Calculated properties

| formula | space group | system | theory | remark | result | experiment |
|---|---|---|---|---|---|---|
| lanthanum yttrium oxide | P3m1, #156 | +2% uniaxial strain along [11-20] | GW (G₀W₀@PBE) | - | computed band-gap energy 5.5 eV | - |
| RbAu3PI | P3m1, #156 | +1.5% shear strain between [11-20] and [0001] | DFT (PBEsol) | - | strain energy 0.223 meV per atom; shearing stress 0.154 GPa | - |
| RuSi2 | Fm-3m | - | DFT (PBEsol) | - | DOS near E_F (about ±0.2 eV) 0.747 states/eV per atom; mean Fermi speed 5.574 10⁵ m/s | - |
| Nb3AlN4 | Pm-3m, #221 | - | DFT (r2SCAN) | - | DOS near E_F (about ±0.2 eV) 0.529 states/eV per atom | - |
| LiCuS | P6_3/mmc, #194 | - | DFT (PBE) | without LO-TO splitting | highest Γ-point phonon frequency 347 1/cm | - |
| titanium trialuminide | I4/mmm, #139 | on the lattice of CuAl3 | DFT (PBEsol) | - | DOS near E_F (about ±0.2 eV) 0.652 states/eV per atom; mean Fermi speed 3.347 10⁵ m/s; ħω_p (directional average) 3.942 eV; Drude ħω_p (ab-plane component) 3.816 eV; ω_p ∥ c 4.182 eV; orientationally averaged ρλ figure of merit 12.77 10⁻¹⁶ Ω m² | - |
| Zn5SSe3Te | Imm2, #44 | - | PET-OMAD-S (machine-learned potential) | - | enthalpy of formation -0.6 eV per atom | - |
| VNb2TaO8 | P2/m, #10 | -0.5% biaxial strain in the (100) plane | DFT (PBEsol) | - | net spin moment 0.2 Bohr magnetons per atom | - |
| Fe | Im-3m | +1.6% biaxial strain in the (001) plane | DFT (PBEsol) | - | DOS near E_F (about ±0.2 eV) 0.936 states/eV per atom; mean Fermi speed 4.265 10⁵ m/s; spin polarization near the Fermi level 42.18 %; highest spin moment of any atom 2.088 μB | unstrained Fe (Im-3m): ordered moment 2.2 μB (for Fe, polarized neutron diffraction) |
| Cd2ZnTe3 | Imm2, #44 | - | DFT (PBEsol) | - | bulk modulus K 44 GPa | - |
| InAlN2 | P3m1, #156 | +3% uniaxial strain along [0001] | GW (G₀W₀@PBEsol) | - | computed E_g^dir 1.408 eV | Al0.5In0.5N (alloy, wurtzite, P63mc): optical gap 2.56 eV (film, sputtered on sapphire, degenerate n-type 10^20-10^21 cm-3, Burstein-Moss shifted) |
| Cr2SSe | P3m1, #156 | - | DFT (PBEsol) | - | lowest zone-center optical phonon frequency (negative if imaginary) 31.20 1/cm | - |
| ScInO3 | C2/m, #12 | - | MACE-MPA-0 (machine-learned potential) | - | atomic volume 13 Å³ per atom | - |
| PbBi2TiO6 | R3, #146 | +2% biaxial strain in the (0001) plane | DFT (PBEsol) | - | lattice parameter along the a axis 5.994 angstrom; unit cell dimension c 14.46 angstrom; ρ_calc 8.517 g/cm3; nearest-neighbor distance averaged over all atoms 2.103 angstrom; min. O–1NN distance 1.904 angstrom; longest O bond length in the first coordination shell 2.646 angstrom | - |
| SiGe | Iba2 | +1.2% biaxial strain in the (001) plane | DFT (PBEsol) | doubtful | DOS near E_F (about ±0.2 eV) 0.144 states/eV per atom | - |
| W3NbGe2Si6 | C2/m, #12 | - | DFT (PBE) | - | enthalpy of formation -0.3 eV per atom | - |
| W3Al5 | P4/mmm, #123 | - | DFT (PBEsol) | - | DOS near E_F (about ±0.2 eV) 0.610 states/eV per atom | - |
| arsenic | - | two-dimensional crystal | HSE06@PBE | - | conduction band minimum below the vacuum level 3.5 eV | - |
| hexagonal copper monoselenide | - | at 9 GPa | DFT (PBEsol) | - | lattice parameter along the a axis 3.857 angstrom; unit cell dimension c 16.51 angstrom; ρ_calc 6.678 g/cm3; nearest-neighbor distance averaged over all atoms 2.278 angstrom; min. Cu–1NN distance 2.227 angstrom; longest Cu bond length in the first coordination shell 2.357 angstrom | CuSe (P63/mmc) at ambient pressure: density 5.99 g/cm³ (298 K); CuSe (covellite type (B18), P63/mmc) at ambient pressure: a = 3.94, c = 17.25 Å |
| Cs2MnTe2 | Ibam | -4.5% uniaxial strain along [010], other dimensions held | DFT (PBEsol) | - | net spin moment 1.0 Bohr magnetons per atom | - |
| HfSn3O8 | I-42m, #121 | at 5 GPa | r²SCAN+rVV10 | - | directionally averaged hole effective mass (harmonic mean) 1.518 m_e | - |
| Ga2AlAs2Sb | I-4m2, #119 | +0.5% biaxial strain in the (001) plane | PET-MAD-S 1.6 (machine-learned potential) | - | atomic volume 25 Å³ per atom | - |
| PbSi3C3Sn | P3m1, #156 | -3% uniaxial strain along [11-20] | rev-vdW-DF2 | - | uniaxial stress (tension positive) -7.634 GPa | - |
| Al5P3As2 | R3m, #160 | - | GFN1-xTB (tight binding) | - | atomic volume 21 Å³ per atom | - |